formula; space group; theory; effective mass of electrons [mₑ]
tetragonal BaCaSi; P4/nmm; r2SCAN; 0.18